When a substitutionally disordered alloy of Ni0.917Mg0.083Ta2O6 in P4_2/mnm, #136 is calculated with r2SCAN+U, the mean abs. μ_spin in Ni spheres is 1.71 Bohr magnetons.
We ran r2SCAN+rVV10 with HSE06 band edges on La at the Sr position in rubidium strontium thorium sulfide (Rb2SrThS4) in P2/m, #10 (remark: further charges may be stable) and found that its zero-phonon line for hole capture in charge state 0 is 2.89 eV, its lattice relaxation energy for hole capture by the 0 charge state is 0.38 eV, its average phonon energy for hole capture in charge state 0 is 28 meV, its Huang–Rhys factor (lower bound) for hole capture in the 0 charge state is 13.7, its ΔEb (classical, nonradiative hole capture, q = 0) is 4.11 eV and its emission maximum assuming radiative hole capture by a center of charge 0 is 2.51 eV.